Computed values

Calculations on ordered K0.5Na0.5CuTe (P-3m1) with HSE06 yield a calculated lowest direct bandgap of 1.658 eV.

Calculations on Cs4Bi3SbN4 (Cm) with r²SCAN yield a mass per unit volume of 4.901 g/cc, a mean NN distance of 2.511 Å, a cell length a of 18.43 Å, a lattice parameter b of 5.390 Å, a unit-cell parameter c of 9.350 Å and a conventional unit-cell parameter β of 102.9 deg.

Calculations on ordered Sr0.5Ca0.5Ge (Amm2) with optB88-vdW yield a mean atomic volume of 27.7 Å³ per atom.

Calculations on CaPb4S5 (calcium lead sulfide) (I4/m) with PET-OMat-S (machine-learned potential) yield a mean atomic volume of 26.4 Å³ per atom.

With HSE06, we obtain for Zr3N4 (R-3m) (-0.8% biaxial strain in the (0001) plane) a calculated energy band gap of 1.83 eV. Experiment gives unstrained Zr3N4 (cubic Th3P4 type, I-43d) a band gap of 1.6 eV (direct; spectroscopy combined with theory, soft X-ray spectroscopy).

With r²SCAN, we obtain for CdAlBiTe (cadmium aluminum bismuth telluride) (R3m) a formation enthalpy of -0.29 eV per atom.

Calculations on ordered CdS0.25Se0.25Te0.5 (Cm) with LDA yield a mean atomic volume of 28.6 Å³ per atom.

With WC, we obtain for the Ta-Cr compound Ta3Cr (P4/mmm) a mean atomic volume of 16.1 Å³ per atom.

With PET-MAD-S 1.6 (machine-learned potential), we obtain for Lu4Se5S (Pm) a shear modulus (VRH average) of 26.17 GPa, an E_Hill of 65.18 GPa, an isotropic Poisson ratio (VRH) of 0.245, a speed of sound (longitudinal, polycrystalline) of 3.335 km/s, a polycrystalline shear wave velocity of 1.938 km/s and a Debye temperature from elastic constants of 213.8 K.

With PBEsol, we obtain for GeSi2 (I41/amd) (-2% uniaxial strain parallel to [100]) (remark: doubtful: two programs disagree under PBEsol) a lattice thermal conductivity in the c direction at room temperature of 44.12 W/(m·K).

Calculations on CsKPbF6 (P3m1) (-3% biaxial strain in the (0001) plane, other dimensions held) with OFR2 yield a strain energy of 8.759 meV per atom and an average in-plane stress (σxx + σyy)/2 (tensile > 0) of -2.516 GPa.

With PBEsol, we obtain for CdPb3S2Se2 (R3m) (remark: doubtful) an electron band mass of 0.14 m₀.

Calculations on Ti2WB6 (titanium tungsten boride) (R-3m) with PBEsol yield a formation enthalpy of -0.87 eV per atom.

With AM05, we obtain for the Sr-Ni-In compound SrNiIn3 (Fmm2) (remark: doubtful) a density of states within about 0.4 eV of the Fermi energy of 0.548 states/eV per atom.

Calculations on ordered ZnS0.5Se0.5 (Cm) with HSE06 yield a mass per unit volume of 4.660 g/cc, a mean NN distance of 2.383 Å, a cell length a of 14.57 Å, a lattice parameter b of 3.930 Å, a unit-cell parameter c of 6.806 Å and a conventional unit-cell parameter β of 117.8 deg.

Calculations on Ru2Ni (P-62m) with LDA yield a mean atomic volume of 12.2 Å³ per atom.

With r²SCAN, we obtain for ordered Ga0.2In0.8As0.6P0.4 (R3m) (at 2 GPa) a calculated energy band gap of 0.29 eV.

Calculations on dhcp Pd with PBEsol yield a room-temperature resistivity of 15.9 micro-ohm cm. Experimentally, Pd (Fm-3m) has a resistivity of 11 μΩ cm (bulk value).

With MACE-MPA-0 (machine-learned potential), we obtain for NbCo2Ni (P4/mmm) a compression modulus of 249 GPa.

With TPSS, we obtain for MoP (molybdenum phosphide) (P-6m2) a basal-plane ρλ of 12.79 10⁻¹⁶ Ω m² and a c-axis resistivity–mean free path product of 9.180 10⁻¹⁶ Ω m².

Calculations on ZnN6 (zinc nitride) (P21/c) (+1% (100) biaxial strain) with HSE12s yield a calculated lowest direct bandgap of 5.491 eV.

With r²SCAN, we obtain for Fr2CaCl4 (francium calcium chloride) (I4/mmm) a min. optical phonon freq. at Γ (imag. as negative) of 31.52 cm-1.

With vdW-DF-cx, we obtain for HfWMo2Se8 (hafnium tungsten molybdenum selenide) (C2) (remark: doubtful: it includes the strain energy of another functional's geometry) a formation enthalpy of -0.70 eV per atom.

Calculations on ordered PbS0.2Se0.2Te0.6 (R3m) with r²SCAN (remark: without LO-TO splitting) yield an ω_max(Γ) of 217 cm-1.